First-principles data

CrB-structured VB(101)–AgMg(110) interface by r²SCAN+rVV10 → separation work 2.38 J m-2, adhesion energy Wad (capped at twice the metal's surface energy) 2.18 J m-2, equilibrium contact angle 0 deg, interfacial distance 1.92 Å
MoSi-ended W5Si3-structured Mo5Si3(110)–NiAl(110) interface by r²SCAN+rVV10 → separation work 3.59 J m-2, adhesion energy Wad (capped at twice the metal's surface energy) 3.59 J m-2, equilibrium contact angle 37 deg, interfacial distance 1.86 Å
F-43m GaN(110) on Ia-3 La2O3(110) by r²SCAN+rVV10 → ideal work of separation (W_sep) 1.29 J m-2, closest atomic contact across the interface 1.89 Å, interface dipole 2.44 eV
monolayer arsenene stacked on monolayer InSe by HSE06 with r²SCAN's spin-orbit shift → computed band gap Eg of InSe 2.388 eV, computed band gap Eg of arsenene 2.117 eV
Pm-3m FeCo(110) covered by Pnnm Pd2B(010) by r²SCAN+rVV10 → ideal work of separation (W_sep) 3.15 J m-2, closest atomic contact across the interface 1.93 Å, contact potential across the interface -0.42 eV
K0.5Na0.5NbO3/K0.5Ag0.5Ta0.25Nb0.75O3 interface grown on K0.5Ag0.5Ta0.25Nb0.75O3(001) by a dielectric-dependent hybrid + spin-orbit coupling (remark: this method failed a lab check: barrier for electrons) → conduction band lineup (K0.5Ag0.5Ta0.25Nb0.75O3 measured from K0.5Na0.5NbO3) 0.010 eV
crystalline Ti3WC4 on amorphous ZrO2 with 4.5 O/nm² between them by r²SCAN with HSE06 band edges (remark: a learned potential made the glass; doubtful) → p-SBH 4.211 eV
Sn in place of Si at the interface of CoSi2(111) on Si(111), type B, 1.95×10¹⁴ per cm² by DFT (r2SCAN) (remark: the contact is strongly strained; an idealized interface; this method failed its lab check) → segregation energy relative to bulk silicon -0.31 eV, interfacial segregation energy relative to bulk CoSi2 -1.07 eV, impurity energy in bulk CoSi2 relative to bulk silicon 0.77 eV
I4/mmm Sr4As2O(001) on P-4m2 Ga2AsP(001) [zincblende (100)] by r²SCAN+rVV10 with HSE06 band edges → valence band lineup (Sr4As2O measured from Ga2AsP) -0.41 eV, conduction band lineup (Sr4As2O measured from Ga2AsP) -0.42 eV
Zn0.8125Mg0.1875S0.125Se0.875/In0.75Al0.25P interface grown on GaAs(110) by HSE06 + spin-orbit coupling → valence band lineup (Zn0.8125Mg0.1875S0.125Se0.875 measured from In0.75Al0.25P) -0.668 eV, computed band gap Eg of Zn0.8125Mg0.1875S0.125Se0.875 2.563 eV, computed band gap Eg of In0.75Al0.25P 1.926 eV
HfGe2 on SiGe(110) by DFT (r2SCAN) → interface energy per unit area 1.08 J m-2
In0.25Ga0.75As/Al0.3125Ga0.6875As0.4375Sb0.5625 interface grown on InP(001) by HSE06 + spin-orbit coupling → conduction band lineup (Al0.3125Ga0.6875As0.4375Sb0.5625 measured from In0.25Ga0.75As) 0.744 eV, valence band lineup (In0.25Ga0.75As measured from Al0.3125Ga0.6875As0.4375Sb0.5625) -0.226 eV, computed band gap Eg of In0.25Ga0.75As 0.609 eV, computed band gap Eg of Al0.3125Ga0.6875As0.4375Sb0.5625 1.127 eV